| compound | space group | case | expt. | theory | remark | result |
|---|---|---|---|---|---|---|
| CsMgIrCl6 | P312 | - | - | r2SCAN | doubtful | hole mass (harmonic mean over directions) 3.690 m_e |
| CGe4Si7 | P3m1 | -1.5% (0001) biaxial strain | - | vdW-DF3-opt2 | - | calculated band gap 0.00 eV |
| PbCd3SeTe3 | R3m | - | - | PBEsol | - | volume 35.5 Å³/atom |
| SnTe | P6_3/mmc | - | SnTe (phase not stated): band gap = 0.3 eV (4 K, approximate) | r²SCAN-L | - | calculated band gap 0.00 eV |